Task: estimate the r2SCAN ΔSCF on r2SCAN+rVV10 geometries result for a C atom (bonded to H, N and C, and to Ru of the surface; one of 2 alike) of intact adsorbed imidazole on clean Ru(0001) surface (at a coverage of 0.99/nm²) (remark: its lab check passed, but had no case like this).
Answer: core-level C 1s binding energy (from the Fermi level, calibrated to one measured line) 284.91 eV

Q: What does PBEsol ΔSCF on r2SCAN+rVV10 geometries give for a C atom (in a molecule with no bond to the surface; bonded to 3 H and C; one of 3 alike) of intact adsorbed (2,4-dimethylpentadienyl)(ethylcyclopentadienyl)ruthenium on OH-terminated α-cristobalite SiO₂(101) bearing 4.9 single Si–OH groups per square nanometer (at a coverage of 0.61/nm²) (remark: its lab check passed, but had no case like this)?
A: The core-level C 1s binding energy (from the vacuum level of the adsorbate-free surface, calibrated to one measured line) is 290.18 eV.

Task: estimate the HSE06 ΔSCF on r2SCAN+rVV10 geometries result for a C atom (in C7H6O; bonded to H and 2 C; one of 5 alike) of reacted benzaldehyde (inserted into a surface Si-Si bond) on Cl-terminated Si(100)-(2×1) (one Cl per dimer atom) (at a coverage of 0.85/nm²) (remark: its lab check passed, but had no case like this; other products may be lower).
Answer: core-level C 1s binding energy (from the vacuum level of the adsorbate-free surface, calibrated to one measured line) 289.47 eV

Task: estimate the PBEsol ΔSCF on r2SCAN+rVV10 geometries result for a C atom (in C6H6N; bonded to N and 2 C) of the adsorbed product of the step OH* + aniline → NHPh* + H2O on HfO₂(1̄11) (monoclinic, hydroxylated, 2.3 terminal OH nm⁻² + 2.3 bridging OH nm⁻²) (at a coverage of 0.76/nm²) (remark: its lab check passed, but had no case like this; the product may have lower forms).
Answer: core-level C 1s binding energy (from the vacuum level of the adsorbate-free surface, calibrated to one measured line) 290.47 eV